Calculated properties

r²SCAN+rVV10 predicts that MnAuTe2 (R-3m) has a ⟨q_Bader⟩(Mn) of 0.94 e, a ⟨q_Bader⟩(Au) of -0.16 e and a ⟨q_Bader⟩(Te) of -0.39 e. r²SCAN gives Y2Al (No. 62) a ⟨q_Bader⟩(Y) of 1.18 e and a ⟨q_Bader⟩(Al) of -2.37 e. r²SCAN+rVV10 gives KLuMgTe3 (No. 63) a ⟨q_Bader⟩(K) of 0.82 e, a ⟨q_Bader⟩(Lu) of 1.82 e, a ⟨q_Bader⟩(Mg) of 1.60 e and a ⟨q_Bader⟩(Te) of -1.41 e. r²SCAN predicts that K2HgCl2F2 (No. 55) has a ⟨q_Bader⟩(K) of 0.88 e, a ⟨q_Bader⟩(Hg) of 1.06 e, a ⟨q_Bader⟩(Cl) of -0.60 e and a ⟨q_Bader⟩(F) of -0.81 e. r²SCAN gives NdRu2Si2 (No. 139) a ⟨q_Bader⟩(Nd) of 1.65 e, a ⟨q_Bader⟩(Ru) of -1.05 e and a ⟨q_Bader⟩(Si) of 0.22 e. r²SCAN gives HfAuIn (No. 139) a ⟨q_Bader⟩(Au) of -1.26 e and a ⟨q_Bader⟩(In) of 0.31 e. r²SCAN gives ScAu4ZnAl2 (No. 166) a ⟨q_Bader⟩(Sc) of 1.65 e, a ⟨q_Bader⟩(Au) of -1.41 e, a ⟨q_Bader⟩(Zn) of 0.63 e and a ⟨q_Bader⟩(Al) of 1.68 e. r²SCAN predicts that Ag2AlCr2S6 (No. 12) has a ⟨q_Bader⟩(Ag) of 0.40 e, a ⟨q_Bader⟩(Al) of 2.38 e, a ⟨q_Bader⟩(Cr) of 1.42 e and a ⟨q_Bader⟩(S) of -1.00 e.